First-principles data

optB88-vdW gives a neutral Sn-on-Ge antisite (site 3 of 3) in SnGe3Si2N8 [Pm] (28-atom cell, from the pure elements) (remark: doubtful: it includes the strain energy of another functional's geometry) a defect formation energy of 1.4 eV. revTPSS gives hafnium at the niobium position in VTaNbC3 [No. 156] (1 out of 4) (remark: doubtful: it includes the strain energy of another functional's geometry) a substitution energy E_sub of -0.9 eV. DFT (PBE) predicts that a (11-20)-oriented HfNbCN surface [No. 160] (8.0-Å-thick slab) has a density of states within about 0.2 eV of the Fermi energy of 0.434 states/eV per atom. PET-OMAD-S (machine-learned potential) gives the (10-10) surface of ZrN [P63/mmc] (11.1 Å film) a surface formation energy of 1.7 J m⁻². DFT (PBE) gives a (111)-oriented L12 TiCo3 surface (4.1-Å-thick slab) (remark: doubtful) a net magnetization of 0.7 μ_B/atom. DFT (PBEsol) predicts that O substituting for F (10-fold site) in NaYF4 [R-3m] (25% O) has a total spin magnetic moment of the cell of 1 Bohr magnetons and a highest spin moment of any atom of 0.775 Bohr magnetons. DFT (PBEsol) predicts that gallium at the germanium position in ordered Sn1.5GeSi0.5N4 [No. 44] (1 out of 4) has a calculated largest energy gap near the Fermi level of 0.938 eV and a calculated electronic gap between occupied and empty levels of 0.000 eV. PET-OMAD-S (machine-learned potential) predicts that ordered Sc0.4In0.2Al0.4N [No. 12] has a B0 of 204 GPa. PBE+D3(BJ) predicts that Sn4Se3S5 [Cm] has an atomic volume of 24 Å³/atom. RPBE predicts that a neutral N vacancy in Ga4AsN3 [P-43m] (32-atom cell, from the pure elements) (remark: doubtful: it includes the strain energy of another functional's geometry) has a defect formation energy of -0.1 eV. DFT (PBE) gives LaSH [No. 129] (remark: doubtful: the gap is so narrow that the bands may be crossed or inverted) a calculated direct gap Eg,dir of 0.052 eV. DFT (r2SCAN) predicts that a (111)-oriented NbCd3 surface [No. 221] (7.3-Å-thick slab) has a workfunction of 4.1 eV. mBJ predicts that AlP3O9 (aluminum metaphosphate) [No. 9] has a harmonic mean of the directional hole effective masses of 3.663 m0. DFT (PBE) predicts that tantalum at the tungsten position in ordered W0.5Mo0.5O3 [No. 63] (1 out of 4) (remark: doubtful: it includes the strain energy of another functional's geometry) has a substitution energy E_sub of -0.6 eV. DFT (PBE) predicts that ordered In0.8Al0.2Sb0.4As0.6 [No. 5] has an avg. distance from Sb to its 4 NNs of 2.809 angstrom and an avg. distance from As to its 4 NNs of 2.661 angstrom. TPSS gives a (100)-oriented BAl2As2Sb surface [No. 44] (5.8-Å-thick slab) a VBM depth below vacuum of 5.1 eV. DFT (PBE) gives a neutral oxygen vacancy (site 4 of 4) in ordered Hf0.25Zr0.5Ti0.25O2 [No. 35] (calculated in a cell of 24 atoms) a calculated largest energy gap near the Fermi level of 2.235 eV and a calculated electronic gap between occupied and empty levels of 0.282 eV. r²SCAN+rVV10 predicts that a sheet of Bi2Sb2SeTe5 [C2/m] (3 layers) has a CBM depth below vacuum of 4.6 eV. DFT (PBE) predicts that a (001)-oriented Ge2Si surface [No. 63] (hydrogen-terminated film, 9.9 Å thick) has a VBM depth below vacuum of 4.4 eV. DFT (PBEsol) predicts that a (11-20)-oriented AuCuSn2 surface [No. 187] (8.6-Å-thick slab) has a density of states within about 0.2 eV of the Fermi energy of 0.377 states/eV per atom. DFT (PBEsol) predicts that the (11-20) surface of Cd2Mn3Te5 [R3m] (9.0 Å film) (remark: not the ground state) has a workfunction of 4.6 eV. DFT (PBE) gives Na2PdAs2 [No. 63] an atomic volume of 23 Å³/atom. DFT (PBE) gives a (11-20)-oriented ordered Cd0.5Zn0.5S0.5Se0.5 surface [No. 156] (8.2-Å-thick slab) a surface formation energy of 0.3 J m⁻². MS2 gives ordered ZnSe0.25S0.75 [No. 215] (remark: doubtful: it includes the strain energy of another functional's geometry) a ZnS–ZnSe mixing energy (F-43m endmembers as reference) of 6.933 meV per atom.